{"formula": "clean monoclinic HfO2(001) surface", "case": "surface Hf atom (bonded to 6 O, and to F of the adsorbate; 1.1 Å below the adsorbate-free surface's top heavy atom) beside reacted WF6 (split into F5OW (with O from the slab, on Hf) and F (on Hf)), adsorption density 0.95 nm⁻²", "xc": "r2SCAN+rVV10", "remark": "the surface is metastable, as it has a lower form; other products may be lower", "shortest bond length Hf-O [Å]": 1.99, "longest bond length Hf-O [Å]": 2.53, "bond length Hf-F (to the adsorbate) [Å]": 2.61}
{"formula": "silanol-terminated SiO2 (α-cristobalite, (101) face) with 4.9 single ≡Si–OH sites per nm²", "case": "Hf atom (in ClH2HfO2; bonded to 2 O and Cl, and to 2 O of the surface) of the adsorbed product of the step O-HfCl2(OH)* + H2O → O-HfCl(OH)2* + HCl (earlier: HfCl4 binds at O-H and loses Cl as HCl, then H2O replaces the grafted group's Cl with OH, releasing HCl), adsorption density 0.61 nm⁻²", "xc": "r2SCAN+rVV10", "remark": "the product may have lower forms", "shortest bond length Hf-O [Å]": 1.89, "longest bond length Hf-O [Å]": 2.00, "bond length Hf-Cl [Å]": 2.41, "shortest bond length Hf-O (to the surface) [Å]": 1.93, "longest bond length Hf-O (to the surface) [Å]": 2.36, "height above the adsorbate-free surface's top heavy atom [Å]": 1.2}